Calculated properties

O6Pb2ScTa in #25 / LAK (remark: doubtful) / hole effective mass (harmonic mean over directions): 0.673 m_0
Al2SeS in P-6m2 / LDA / hole effective mass (harmonic mean over directions): 0.478 m_0
Ge3N8Si3 in #6 / PBEsol / hole effective mass (harmonic mean over directions): 1.290 m_0
Ge5N8Si in #6, +0.8% (001) biaxial strain / r2SCAN (remark: doubtful) / hole effective mass (harmonic mean over directions): 1.671 m_0
SSeSn in #9, under uniaxial strain of +1.6% in the [010] direction, other dimensions fixed / r2SCAN (remark: doubtful) / hole effective mass (harmonic mean over directions): 1.052 m_0
Y6ScInN8 in R-3m / PBE / hole effective mass (harmonic mean over directions): 0.646 m_0
MoSeTe in R3m, +3% shear strain between [1-100] and [0001] / PBE+D3(BJ) / hole effective mass (harmonic mean over directions): 1.052 m_0 / strain energy per atom: 1.815 meV per atom / shear stress: 0.925 GPa
Sr6GaAs5 in P63/mcm / optB88-vdW / hole effective mass (harmonic mean over directions): 0.877 m_0
CaGa3H3Sn3Sr2 in #146 / PBEsol / hole effective mass (harmonic mean over directions): 0.074 m_0 / isotropic shear modulus μ (Hill approximation): 33.47 GPa / E_Hill: 80.44 GPa / elastic stiffness constant C11: 117.4 GPa / elastic stiffness constant C12: 31.93 GPa
O2Ti in #227 / r2SCAN (remark: doubtful) / hole effective mass (harmonic mean over directions): 1.347 m_0 [measured: O2Ti (anatase, I41/amd): hole mass = 0.8 m_e (298 K)]
Ge3Se4Sn in #6, +1.5% (001) biaxial strain / LDA / hole effective mass (harmonic mean over directions): 0.484 m_0
Ba3HfO7Zr in #107 / PBEsol / hole effective mass (harmonic mean over directions): 1.341 m_0
TiPt2S2Se4, sheet, +2% uniaxial strain along a shortest lattice vector / r2SCAN / hole effective mass (harmonic mean over directions): 0.400 m_0 / strain energy per atom: 3.437 meV per atom / 2D uniaxial stress σ (positive in tension): 1.556 N/m
O2Si in #15, -0.8% (010) biaxial strain / PBE (remark: doubtful) / hole effective mass (harmonic mean over directions): 2.738 m_0
ZrO2 in P42/nmc / r2SCAN (remark: doubtful) / hole effective mass (harmonic mean over directions): 1.520 m_0 / elastic stiffness constant C33: 297.8 GPa
2H β-GaSe, +3.38% [1-100]/[0001] shear strain / PBE+D3(BJ) / hole effective mass (harmonic mean over directions): 0.215 m_0 / strain energy per atom: 0.783 meV per atom / shear stress: 0.295 GPa [measured: unstrained GaSe (hexagonal, P63/mmc): hole mass = 0.2 m_e (along c)]
Hf2O7Pb3 in #139 / PBE / hole effective mass (harmonic mean over directions): 0.549 m_0
olivine-type AsLiMnO4, -0.5% [001] uniaxial strain / PBE (remark: not the ground state) / hole effective mass (harmonic mean over directions): 2.192 m_0 / largest single-site spin moment (m_max): 4.136 Bohr magnetons / strain energy per atom: 0.120 meV per atom / uniaxial stress (tension positive): -0.676 GPa
AlBN2 in #51, under 3 GPa / LDA / hole effective mass (harmonic mean over directions): 1.611 m_0
HfO6Sr2Ti in #25, +2% [010] uniaxial strain / PBE (remark: doubtful) / hole effective mass (harmonic mean over directions): 1.435 m_0
B4N3P in Imm2 / GFN1-xTB (tight binding) (remark: doubtful) / hole effective mass (harmonic mean over directions): 0.530 m_0
sulvanite-type Cu3Se4Ta, +2.4% [111] uniaxial strain / LDA+U / hole effective mass (harmonic mean over directions): 0.559 m_0 / strain energy per atom: 1.866 meV per atom / uniaxial stress (tension positive): 1.179 GPa
Fe3InO6 in #146 / LDA / hole effective mass (harmonic mean over directions): 1.773 m_0 / largest single-site spin moment (m_max): 3.943 Bohr magnetons
AlAs6Ga5 in #8, -1% (001) biaxial strain / r2SCAN / hole effective mass (harmonic mean over directions): 0.180 m_0 / strain energy per atom: 2.227 meV per atom / average of the two in-plane principal stresses (tension taken as positive): -1.507 GPa
Cd2Zn3S4Se in R3m / revPBE+D3(BJ) / hole effective mass (harmonic mean over directions): 0.403 m_0
GeO8SiTi2 in #71, +0.5% (001) biaxial strain / PBEsol / hole effective mass (harmonic mean over directions): 1.669 m_0 / strain energy per atom: 0.854 meV per atom / average of the two in-plane principal stresses (tension taken as positive): 3.392 GPa
GeHfO8Si2 in #6 / PBE / hole effective mass (harmonic mean over directions): 1.654 m_0
NaCl-type BaSe, under uniaxial strain of +3.6% in the [111] direction, other dimensions fixed / RPBE / hole effective mass (harmonic mean over directions): 0.516 m_0
Pb2HfTiO6 in R3m / PW91 / hole effective mass (harmonic mean over directions): 0.584 m_0
AlGaN2 in #8, +1% [010] uniaxial strain / GLLB-SC / hole effective mass (harmonic mean over directions): 0.655 m_0
AlInN4Sc2 in #115, +0.75% (001) biaxial strain / AM05 (remark: doubtful) / hole effective mass (harmonic mean over directions): 7.567 m_0
Hf2N4Si in #122 / LAK / hole effective mass (harmonic mean over directions): 1.022 m_0